Computed values

| compound | symmetry | case | theory | remark | result |
|---|---|---|---|---|---|
| magnesium interstitial in amorphous Al3O3N | - | total charge +2, EF halfway between the band edges, sample mean over cells with the metal at each cell's lowest-energy site | r2SCAN meta-GGA | not checked against measurements; a learned potential made the glass; the glass settled further in some cells | E_sol (ref. bulk Mg) -1.12 eV; E_sol vs. isolated Mg atom -2.83 eV |
| indium interstitial in amorphous SiO2 | - | q = 0, average of the lowest-energy sites of the cells | r2SCAN+rVV10 on r2SCAN geometries | not checked against measurements; a learned potential made the glass | E_sol (ref. bulk In) 2.02 eV; E_sol vs. isolated In atom -0.63 eV |
| extra Co atom in borosilicate glass with four B to 15 Si | - | total charge -1, EF halfway between the band edges, sample mean over cells with the metal at each cell's lowest-energy site | r2SCAN meta-GGA | not checked against measurements; the glass is a bond-switching model | E_sol (ref. bulk Co) 4.96 eV; E_sol vs. isolated Co atom 0.33 eV |
| vitreous HfO2 | - | one He atom, guest in the most stable position of one cell, its centre 2.13 Å from the nearest atom of the empty glass, nearest guest–host pair He–O at 2.24 Å | PBE0-D3(BJ) on r2SCAN+rVV10 geometries | not checked against measurements; a learned potential made the glass | energy of solution from the gas phase (negative if energetically favourable) 0.58 eV |
| cubic HfN (hafnium(III) nitride) | Fm-3m, #225 | substitutional platinum on the nitrogen site (PtN) | optB86b-vdW on r2SCAN geometries | not checked against measurements | dissolution energy of Pt with bulk Pt and N2 as reference states 6.23 eV |
| ZrN | Fm-3m | Zn on N's site | r2SCAN meta-GGA | not checked against measurements | dissolution energy of Zn with bulk Zn and N2 as reference states 6.64 eV |
| trigonal Nb2N (niobium subnitride) | P-31m, #162 | substitutional silver on the niobium site (AgNb), chemical potentials bounded by the elemental phases or spontaneous vacancy formation, competing compounds not considered | r2SCAN meta-GGA | not checked against measurements | solution energy of Ag under Nb-rich conditions, relative to bulk Ag 3.29 eV; solution energy of Ag under N-rich conditions, relative to bulk Ag 1.71 eV |
| orthorhombic TiSi (titanium monosilicide) | Pnma, #62 | F bound to the Ti vacancy, F with 3 Ti and 3 Si neighbors, incl. Ti vacancy formation, μ_F from HF with H2 as product, μ_Ti from pure Ti | PBEsol on rescaled r2SCAN geometries | not checked against measurements | solution energy without ZPE correction 4.37 eV; impurity solution energy after r2SCAN zero-point correction 4.30 eV |
| phosphosilicate glass with one P to eight Si (modelled as Si32P4O74) | - | one CH4 molecule, at one cell's lowest site, centred 3.27 Å from the nearest atom of the undisturbed glass, closest contact H to O 2.67 Å | PBE0-D3(BJ) on r2SCAN+rVV10 geometries | not checked against measurements; the glass is a bond-switching model | energy of solution from the gas phase (negative if energetically favourable) -0.36 eV |
| orthorhombic NiSi (nickel monosilicide) | Pnma, #62 | substitutional silver on the silicon site (AgSi), chemical potentials bounded by the elemental phases or spontaneous vacancy formation, competing compounds not considered | r2SCAN meta-GGA | not checked against measurements | solution energy of Ag under Ni-rich conditions, relative to bulk Ag 0.87 eV; solution energy of Ag under Si-rich conditions, relative to bulk Ag 1.82 eV |
| TaN | P-6m2 | F trapped at a vacancy of Ta, F next to 2 Ta and 4 N, including the vacancy's formation, F taken from HF with release of H2, removed Ta referred to the pure element | PBEsol on rescaled r2SCAN geometries | not checked against measurements | solution energy without ZPE correction 4.25 eV; impurity solution energy after r2SCAN zero-point correction 4.23 eV |
| hexagonal Ti2AlN | P63/mmc, #194 | H bound to the Ti vacancy, H adjacent to 1 Al and 2 Ti, including the cost of creating the Ti vacancy, relative to gas-phase H2 and pure titanium | r2SCAN+rVV10 on rescaled r2SCAN geometries | not checked against measurements | solution energy without ZPE correction 3.39 eV; impurity solution energy after r2SCAN zero-point correction 3.48 eV |
| low-k organosilicate glass (SiCOH) with a 1:1 CH3:Si ratio (Si22C22O33H66 supercell) | - | one triplet O2 molecule, guest in the most stable position of one cell, its centre 2.17 Å from the nearest atom of the empty glass, nearest guest–host pair O–H at 2.57 Å | r2SCAN+rVV10 | not checked against measurements; the glass is a bond-switching model; the search can miss sites where the gas takes an electron or reacts | energy of solution from the gas phase (negative if energetically favourable) -0.21 eV; zero-point correction to the dissolution energy 0.02 eV |
| cubic TaC (tantalum(IV) carbide) | Fm-3m, #225 | nitrogen interstitial defect (N_i), most favorable site, N 1-fold coordinated to C, μ_N referenced to NH3 consumed and H2 formed | r2SCAN meta-GGA | not checked against measurements | solution energy without ZPE correction 4.89 eV; ZPE-corrected solution energy 4.51 eV |
| molybdenum interstitial in amorphous Nb2O5 | - | total charge +3, EF halfway between the band edges, sample mean over cells with the metal at each cell's lowest-energy site | HSE06 on r2SCAN geometries | not checked against measurements; a learned potential made the glass | E_sol vs. isolated Mo atom -8.40 eV |
| molybdenum interstitial in amorphous TiO2 | - | total charge +6, EF halfway between the band edges, sample mean over cells with the metal at each cell's lowest-energy site | PBEsol on r2SCAN geometries | not checked against measurements; a learned potential made the glass | E_sol (ref. bulk Mo) -4.65 eV; E_sol vs. isolated Mo atom -11.77 eV |
| amorphous Si3N4 | - | one N2 molecule, at one cell's lowest site, centred 2.52 Å from the nearest atom of the undisturbed glass, closest contact N to N 2.39 Å | rev-vdW-DF2 on r2SCAN+rVV10 geometries | not checked against measurements; a learned potential made the glass; for the intact gas, which may also react with the glass | energy of solution from the gas phase (negative if energetically favourable) 1.23 eV |
| cubic WN (tungsten mononitride) | Pm-3m, #221 | substitutional manganese on the nitrogen site (MnN) | r2SCAN meta-GGA | not checked against measurements | dissolution energy of Mn with bulk Mn and N2 as reference states 1.78 eV |
| WSi2 | I4/mmm | Al on W's site, rich limits set by the pure elements or spontaneous vacancies, ignoring other compounds | RPBE on r2SCAN geometries | not checked against measurements; may not be converged with the cell's size | solution energy of Al under W-rich conditions, relative to bulk Al 3.09 eV; solution energy of Al under Si-rich conditions, relative to bulk Al 2.18 eV |
| ruthenium interstitial in amorphous Y2Si2O7 | - | total charge +2, EF halfway between the band edges, sample mean over cells with the metal at each cell's lowest-energy site | PBEsol on r2SCAN geometries | not checked against measurements; a learned potential made the glass | E_sol (ref. bulk Ru) 3.84 eV; E_sol vs. isolated Ru atom -3.93 eV |
| interstitial Al in amorphous SiOCN containing 11% H | - | total charge +1, EF halfway between the band edges, sample mean over cells with the metal at each cell's lowest-energy site | PBEsol on r2SCAN geometries | not checked against measurements; the glass is a bond-switching model | E_sol (ref. bulk Al) 0.63 eV; E_sol vs. isolated Al atom -3.18 eV |
| sodium interstitial in amorphous Zn2SiO4 | - | total charge +1, EF halfway between the band edges, sample mean over cells with the metal at each cell's lowest-energy site | r2SCAN+rVV10 on r2SCAN geometries | not checked against measurements; a learned potential made the glass; the glass settled further in some cells | E_sol (ref. bulk Na) -3.13 eV; E_sol vs. isolated Na atom -4.26 eV |
| TiB2 | P6/mmm | Cu on B's site, rich limits set by the pure elements or spontaneous vacancies, ignoring other compounds | PBEsol on r2SCAN geometries | not checked against measurements; may not be converged with the cell's size | solution energy of Cu under Ti-rich conditions, relative to bulk Cu 1.93 eV; solution energy of Cu under B-rich conditions, relative to bulk Cu 3.63 eV |
| orthorhombic Ni2Si (dinickel silicide) | Pnma, #62 | O bound to the Ni vacancy, lowest-energy Ni site, O coordinated by 2 Si and 2 Ni, vacancy formation energy included, O from H2O releasing H2, Ni referenced to the pure element | PBEsol on rescaled r2SCAN geometries | not checked against measurements | solution energy without ZPE correction 3.00 eV; impurity solution energy after r2SCAN zero-point correction 2.77 eV |